Q: What does r²SCAN give for TiRuRh₂ (P4/mmm)?
A: The Ti 3d PDOS at E_F (states/eV/Ti atom) is 1.00, the Ru 4d PDOS at E_F (states/eV/Ru atom) is 1.31 and the Rh 4d PDOS at E_F (states/eV/Rh atom) is 0.69.

Task: estimate the r²SCAN result for LaNiGeSi (Cmcm).
Answer: reflectance (λ = 450 nm) 45 %, reflectance (λ = 550 nm) 47 %, reflectance (λ = 633 nm) 49 % and reflectance (λ = 650 nm) 50 %

Q: What does r²SCAN give for Sc₆Ni₂Al (Immm)?
A: The net magnetic moment μ is 0.00 μ_B/atom.

Task: estimate the r2SCAN+U result for Ce₄MgTi₃O₁₂ (P1̄).
Answer: saturation magnetization 0.28 T

Task: estimate the r2SCAN+rVV10 result for CsHg₂AuCl₈ (P1̄).
Answer: average Bader volume per Cs atom 39.5 Å3, average Bader volume per Hg atom 24.9 Å3, average Bader volume per Au atom 18.7 Å3 and average Bader volume per Cl atom 30.9 Å3

Q: What does r2SCAN+rVV10 give for LaIn2SnTe4 (P2/m)?
A: The 5s-projected electron count per Sn site in the occupied bands is 1.9, the normalized first moment of the occupied Sn 5s projected density of states about E_F is -6.12 eV, the 5p-projected electron count per Sn site in the occupied bands is 1.9, the 5s-projected electron count per Te site in the occupied bands is 1.7, the normalized first moment of the occupied Te 5s projected density of states about E_F is -11.12 eV and the 5p-projected electron count per Te site in the occupied bands is 4.3.

Task: estimate the r²SCAN result for NbRh₄Al₅ (P4/mmm).
Answer: elastic constant C11 347 GPa, elastic constant C12 119 GPa, elastic constant C13 139 GPa, elastic constant C33 290 GPa, elastic constant C44 126 GPa and elastic constant C66 97.2 GPa

Q: What does r²SCAN give for LiYMgCl₆ (P3̄1c)?
A: The formation energy from the elements is -2.33 eV atom⁻¹.

Q: What does r²SCAN give for CaPd₂Bi (Fm3̄m)?
A: The average Bader volume per Ca atom is 12.5 Å3, the average Bader volume per Pd atom is 21.8 Å3 and the average Bader volume per Bi atom is 25.3 Å3.

Task: estimate the r2SCAN+U result for Sr₃AgFe₂O₈ (Pmm2).
Answer: elastic constant C11 265 GPa, elastic constant C12 111 GPa, elastic constant C13 89.4 GPa, elastic constant C22 205 GPa, elastic constant C23 68.3 GPa and elastic constant C33 217 GPa

Q: What does r²SCAN give for Sr₂GdO₄ (Pbam)?
A: The logarithmic volume derivative of the magnetic moment is 0.14 and the bulk modulus under hydrostatic loading is 95.7 GPa.

Q: What does r²SCAN give for Y₄SiAsS₂ (P2/m)?
A: The absorptive part of the interband relative permittivity at 3 eV is 7.7 and the absorptive part of the interband relative permittivity at 5 eV is 6.9.

Task: estimate the r2SCAN+U result for PbCrNbO₆ (P3̄1c).
Answer: magnitude of the spin contribution to the chromium magnetic moment in the presence of SOC 2.34 Bohr magnetons

Task: estimate the r²SCAN result for W2Al (P-3m1).
Answer: V_zz at the W nucleus -3.27 ×10²¹ V/m², quadrupole asymmetry parameter for tungsten 0.00, V_zz at the Al nucleus 1.44 ×10²¹ V/m², quadrupole asymmetry parameter for aluminum 0.00, magnitude of C_Q(Al) 5.12 MHz and highest ν_NQR(Al) 1.54 MHz

Q: What does r²SCAN give for ScPd₆Sb (P4/mmm)?
A: The average volume per atom is 15.9 Å3/atom.

Q: What does r²SCAN give for CaPuO₂I (P2₁/m)?
A: The net magnetic moment μ is 0.00 μ_B/atom.

Task: estimate the HSE result for RaSrSe₂ (R3̄m).
Answer: calculated smallest direct gap 3.30 eV, calculated band gap with SOC 2.79 eV and calculated min. direct gap (incl. SOC) 3.12 eV

Q: What does r²SCAN give for Mn2Rh4GaAl (P4/mmm)?
A: The V_zz at the Al nucleus is 0.13 ×10²¹ V/m², the quadrupole asymmetry parameter for aluminum is 0.47, the magnitude of C_Q(Al) is 0.447 MHz and the highest ν_NQR(Al) is 0.129 MHz.

Task: estimate the r2SCAN+rVV10 result for KAgSnBr₆ (P3̄1c).
Answer: V_zz at the Sn nucleus -0.31 ×10²¹ V/m², quadrupole asymmetry parameter for tin 0.00, V_zz at the Br nucleus 36.7 ×10²¹ V/m², quadrupole asymmetry parameter for bromine 0.36, magnitude of C_Q(Br) 274 MHz and highest ν_NQR(Br) 140 MHz

Q: What does r²SCAN give for MgPtSn2 (Cmcm)?
A: The 5d-projected electron count per Pt site in the occupied bands is 9.1, the normalized first moment of the occupied Pt 5d projected density of states about E_F is -4.17 eV, the 5s-projected electron count per Sn site in the occupied bands is 1.5, the normalized first moment of the occupied Sn 5s projected density of states about E_F is -7.84 eV, the 5p-projected electron count per Sn site in the occupied bands is 2.9 and the normalized first moment of the occupied Sn 5p projected density of states about E_F is -4.07 eV.

Task: estimate the r²SCAN result for Sr₄Pd₃Au (Pmm2).
Answer: absorptive part of the interband relative permittivity at 0.5 eV 16, absorptive part of the interband relative permittivity at 0.75 eV 20, absorptive part of the interband relative permittivity at 1 eV 21, absorptive part of the interband relative permittivity at 1.25 eV 17, absorptive part of the interband relative permittivity at 1.5 eV 15 and absorptive part of the interband relative permittivity at 2 eV 13

Q: What does r²SCAN give for Ca₃In₁₂Sn (P4/mmm)?
A: The reflectance (λ = 450 nm) is 82 %, the reflectance (λ = 550 nm) is 84 %, the reflectance (λ = 633 nm) is 86 % and the reflectance (λ = 650 nm) is 86 %.

Q: What does r²SCAN give for CaRu₂Si₂ (Fddd)?
A: The wavelength of the reflectance dip is 580 nm and the dip reflectivity R_dip is 40 %.

Task: estimate the HSE result for Cu₄TiTe₄ (I4̄2m).
Answer: calculated smallest direct gap 1.84 eV, calculated band gap with SOC 1.44 eV and calculated min. direct gap (incl. SOC) 1.73 eV